First-principles data

Task: estimate the PBE+U result for W2CrMoO12 (Imm2) (remark: doubtful: it includes the strain energy of another functional's geometry).
Answer: energy of mixing ΔE_mix (reference states: WMoO₆ and WCrO₆, both in space group Imma) 8.459 meV/atom